Simulation summary

HfSSe in P3m1, strained +2.25% in shear between [11̄00] and [0001] by PBE+D3(BJ) -> average distance from each atom to its closest neighbor 2.582 Å, minimum first-shell distance around S 2.539 Å, maximum first-shell bond length around sulfur 2.540 Å